r2SCAN meta-GGA predicts that an interstitial manganese atom in MgAl2O4 spinel (No. 227) has a Bader charge on Mn for defect charge state q = +4 of 1.97 e, a Bader charge on Mn for defect charge state q = +3 of 1.77 e, a Bader charge on Mn for defect charge state q = +2 of 1.42 e, a Bader charge on Mn for defect charge state q = +1 of 0.78 e and a Bader charge on Mn for defect charge state q = 0 of 0.06 e.
r2SCAN+rVV10 predicts that a top Mn atom (originally bonded to 5 Cl) carrying 1 OCH3 (the surface has 1 Cl fewer) on (10-14) facet of MnCl2 (1.58 nm² slab cell) has a q_Bader(Mn) of 1.43 e, a summed ligand Bader charge of -0.73 e, an outward shift of the Mn atom of -0.07 Å, a shortest bond distance from the Mn atom to the surface of 2.41 Å and a remaining back-bond count of the Mn atom to the surface of 4.
r2SCAN meta-GGA predicts that interstitial Mn in luzonite Ga3AlAs4 (P-43m) (an ordered alloy) has a Bader charge on Mn for defect charge state q = +2 of 0.96 e, a Bader charge on Mn for defect charge state q = +1 of 0.73 e and a Bader charge on Mn for defect charge state q = 0 of 0.53 e.
r2SCAN meta-GGA gives manganese substituting for boron in zinc-blende BP (remark: this charge state isn't settled) a Bader charge on Mn for defect charge state q = +1 of 0.78 e.